Calculated properties

PBE predicts that an arsenic substitutional on selenium (As_Se) (site 1 of 3) in ordered MgTe0.25Se0.75 [#160] (ε_biaxial = -3%, strain plane (0001) in the ordered-cell basis, doping level 1/12) (remark: doubtful: the moment doesn't fit the electron count, so bands are partly filled on this k-mesh) has a net spin magnetic moment per cell of 0.556 μB and a largest local spin magnetic moment μ_spin of 0.140 μB.

PBE predicts that a (10-10)-oriented surface of RhCo [#194] (slab thickness = 6.9 Å) has a vacuum work function of 4.86 eV.

PBE predicts that Ba3Al3SiGe2 [#155] has a unit cell dimension a of 7.567 Å, a c-axis length of 15.54 Å, a mass per unit volume of 4.307 g cm⁻³, a ⟨d_NN⟩ of 2.873 Å and a shortest nearest-neighbor distance of 2.491 Å.

PET-MAD-S 1.6 (machine-learned potential) gives CaHfIrZn [#216] (remark: without LO-TO splitting) a highest optical phonon frequency at Γ of 256 cm-1.

PET-OMat-S (machine-learned potential) predicts that Zn3InSe3S [P4/mmm] has an atomic volume of 20.3 A^3/atom.

PBE+D3(BJ) predicts that ordered WSe1.5S0.5 [#8] has a static dielectric constant of 13.0.

PET-OMat-S (machine-learned potential) gives a (110)-oriented surface of ZrSSe [#74] (slab thickness = 5.3 Å) a specific surface energy of 0.38 J/m^2.

revPBE gives a (11-20)-oriented surface of NaBiS2 [#166] (slab thickness = 6.1 Å) (remark: doubtful: it includes the strain energy of another functional's geometry) a specific surface energy of 0.54 J/m^2.

LAK predicts that a (010)-oriented surface of Ge2BiSbTe5 [#8] (slab thickness = 6.1 Å) has an ionization energy of 4.32 eV.

PBEsol predicts that a (100)-oriented surface of HfO2 [#137] (slab thickness = 3.6 Å) has an ionization energy of 6.13 eV.

PBE predicts that a neutral silicon vacancy defect (Vac_Si) in ordered Ge1.5Si1.5N4 [#146] (cell size N_atoms = 28) has a net spin magnetic moment per cell of 4 μB and a largest local spin magnetic moment μ_spin of 0.769 μB.

PET-OMat-S (machine-learned potential) gives a silicon substitutional on germanium (Si_Ge) in CdGeO3 [#167] (sublattice concentration 1/8) a substitution energy E_sub of -2.43 eV.